{"formula": "Be4 O7 Sn1 Sr1", "sg": "P6_3mc", "xc": "r²SCAN+rVV10", "εs": 10}
{"formula": "Al2 O7 Si2", "sg": "P-1", "xc": "DFT (r2SCAN)", "crystal density [g/cm3]": 3.22, "formation energy with respect to competing phases [meV/atom]": 36, "E_coh per atom [eV atom⁻¹]": 6.43, "measured": "Al2 O7 Si2 (metakaolinite): density = 2.6 g/cm³ (298 K)"}